First-principles data

crystal & space group & system & theory & remark & γ_surf [J/m2] & observed \\
\hline
MoRuN2 (molybdenum ruthenium nitride) & #58 & (100) facet, thickness t = 4.9 Å & DFT-LDA & doubtful: it includes the strain energy of another functional's geometry & 1.33 & - \\
θ-tantalum nitride(11-20) surface & - & thickness t = 7.3 Å & DFT (PBEsol) & - & 3.45 & - \\
Ta2NbC3 (tantalum niobium carbide) & #139 & (001) facet, thickness t = 13.5 Å & DFT (PBEsol) & doubtful: it includes the strain energy of another functional's geometry & 1.81 & - \\
gallium antimonide(100) surface & #119 & thickness t = 13.9 Å & DFT (PBE) & - & 0.33 & - \\
Ti2CN & P-3m1 & (10-10) surface, 10.4 Å film & DFT (PBE) & - & 2.36 & - \\
iridium(111) surface & - & thickness t = 8.9 Å & BLYP & doubtful: it includes the strain energy of another functional's geometry & 1.48 & - \\
GeSn2N4(010) surface & #11 & thickness t = 8.3 Å & MACE-MPA-0 (machine-learned potential) & - & 1.31 & - \\
InAlN2 & I-42d & (110) surface, 8.2 Å film & MACE-MPA-0 (machine-learned potential) & - & 1.70 & - \\
KTlBr2 (potassium thallium bromide) & #164 & (11-20) facet, thickness t = 6.8 Å & DFT (PBEsol) & - & 0.20 & - \\
tin dioxide(0001) surface & #154 & thickness t = 8.5 Å & SevenNet-l3i5 (machine-learned potential) & - & 0.42 & - \\
antifluorite sodium oxide(111) surface & - & thickness t = 16.0 Å & DFT (PBEsol) & - & 0.37 & - \\
Ga3AsSb2(11-20) surface & #156 & thickness t = 6.4 Å & PET-OMAD-S (machine-learned potential) & - & 0.52 & - \\
barium zincate(10-10) surface & #152 & thickness t = 6.8 Å & vdW-DF-C09 & doubtful: it includes the strain energy of another functional's geometry & 1.27 & - \\
B1 indium nitride(001) surface & - & thickness t = 4.7 Å & DFT-LDA & doubtful: it includes the strain energy of another functional's geometry & 1.06 & - \\
CdZnTe2 (cadmium zinc telluride) & #156 & (11-20) facet, thickness t = 8.8 Å & PET-MAD-S 1.6 (machine-learned potential) & - & 0.24 & - \\
CuBS2(110) surface & #122 & thickness t = 7.1 Å & PBE+U & doubtful: it includes the strain energy of another functional's geometry & 0.24 & - \\
Ni2AsBi(11-20) surface & #187 & thickness t = 5.7 Å & DFT (PBEsol) & - & 1.03 & - \\
HfTiMo2C4 (hafnium titanium molybdenum carbide) & #12 & (010) facet, thickness t = 6.2 Å & DFT (PBE) & - & 2.88 & - \\
MnSiSb2(11-20) surface & #156 & thickness t = 8.1 Å & DFT (PBEsol) & - & 0.27 & - \\
hexagonal close-packed lead(0001) surface & - & thickness t = 14.6 Å & optB88-vdW & - & 0.48 & Pb (Fm-3m): mean surface energy = 0.62 J/m² (high temperature, near melting point) \\
LiGaAsI(11-20) surface & #160 & thickness t = 12.4 Å & MACE-MPA-0 (machine-learned potential) & - & 0.30 & - \\
ScTiN2 (scandium titanium nitride) & #59 & (010) facet, thickness t = 4.4 Å & DFT-LDA & - & 1.72 & - \\
TiGaSb (titanium gallium antimonide) & #43 & (100) facet, thickness t = 5.3 Å & DFT (PBEsol) & - & 0.90 & - \\
Pb5S4Se(100) surface & #71 & thickness t = 6.4 Å & AM05 & doubtful: it includes the strain energy of another functional's geometry & 0.58 & - \\
NiCu5 intermetallic & #12 & (100) facet, thickness t = 6.1 Å & MEAM (force field) & - & 1.21 & - \\
MgZn2O3 (magnesium zinc oxide) & #36 & (100) facet, thickness t = 14.6 Å & DFT (PBEsol) & - & 1.09 & - \\
Y2ScInN4 (yttrium scandium indium nitride) & #99 & (110) facet, thickness t = 4.7 Å & DFT (PBEsol) & - & 1.00 & - \\
magnesium oxide(110) surface & - & thickness t = 22.5 Å & DFT (PBE) & - & 2.14 & MgO (Fm-3m): mean surface energy = 1 J/m² (298 K, in vacuum or inert gas) \\
SnSi2N4(010) surface & #11 & thickness t = 6.1 Å & DFT (PBEsol) & - & 2.03 & - \\
LaGeSi & I-4m2 & (100) surface, 8.6 Å film & DFT (PBE) & - & 0.89 & - \\
Ta2AsP & Imm2 & (010) surface, 5.1 Å film & r2SCAN meta-GGA & doubtful: it includes the strain energy of another functional's geometry & 2.75 & - \\
Ti2VCN2(10-10) surface & #164 & thickness t = 5.2 Å & vdW-DF-cx & doubtful: it includes the strain energy of another functional's geometry & 3.21 & - \\